DFT results

At the HISS level, a lutetium–fluorine defect pair (LuHf–FO) in baddeleyite-type hafnium oxide (at the O site with 3 Hf neighbors (average distance 2.08 Å), spin moment 1 μB in the +1 charge state and 0 μB in the 0 charge state) (remark: the host also self-traps holes; such values missed their lab check) shows an E_opt (vertical), hole photoionization to the valence band from charge +1 of 2.23 eV.
At the r²SCAN level, hcp-Ru STGB (11-21)[1-100] with Re solute (solute swapped for a Ru atom 0.7 Å from the plane of the boundary, one per 0.84 nm² of boundary area) (remark: this method missed its lab check) shows a solute binding energy relative to a substitutional site in bulk Ru, negative if bound of -0.01 eV.
According to LAK ΔSCF on r2SCAN geometries, a hydroxyl's O at interstitial H (charge +1) in amorphous In-Ga-Zn-O (In:Ga:Zn = 2:2:1) (remark: a learned potential made the glass; without the cell's charged background, about 0.2 eV higher per unit of positive charge; some sites include a lasting rearrangement of the glass) has a mean O 1s core-level binding-energy shift over the 4 sites bonded to 3 In (relative to the O mean in the defect-free film) of 1.20 eV.
According to HSE06 on r2SCAN geometries, BAs (F-43m) with S on 1.56% of the As sites (5.7×10²⁰ cm⁻³) (periodic array of neutral dopants, at the undoped r2SCAN lattice, no spin-orbit coupling) (remark: this method missed its lab check) has a calculated E_g(doped) − E_g(undoped), taken between host-like band edges of -0.040 eV.